Calculated properties

Formula, Symmetry, Case, Theory, Remark, Result
amorphous HfO2/monolayer WSe2 stack, -, W atom (bonded to 5 Se at 2.47 to 2.55 Å; 2.6 Å from the defect's centre; 3.0 Å into the monolayer WSe2 from the other interface) at a Se vacancy (charge -2; 1.6 Å into the monolayer WSe2 from the interface) in a stack, r²SCAN ΔSCF on HSE06+D3(BJ) geometries, atoms' shifts narrowly missed their lab check; one small model of the interface, W 4f BE shift with respect to the mean line of pristine 1L WSe2 -1.24 eV
ordered Hf0.5Zr0.5O2, Pc, "W substituting for Hf adjacent to an O-site vacancy (W(Hf)–V(O)), polar orthorhombic phase, Hf and Zr in alternate (001) planes, charge +2, on the O site with 2 Hf at 2.13 to 2.25 Å and 2 Zr at 2.13 to 2.26 Å, atom: W with 6 O at 1.85 to 2.19 Å, part of the defect", HSE06 ΔSCF on r²SCAN geometries, "such values missed their lab check, which had only other elements; the ground state's spin is unsure", W 4f core-level shift with respect to W_Hf in the +2 charge state -2.07 eV
2H-tungsten(IV) sulfide, P6_3/mmc, "Mo substituting for W adjacent to H in an interstitial position (Mo(W)–H(i)), 2H polytype, at the measured lattice, charge +1, atom: W with 1 H at 1.85 Å and 6 S at 2.39 to 2.44 Å, 1.9 Å from the defect", PBEsol ΔSCF on r²SCAN geometries, "such values missed their lab check, which had only other elements", "EB(W 4f) − EB(W 4f, perfect crystal) 0.80 eV"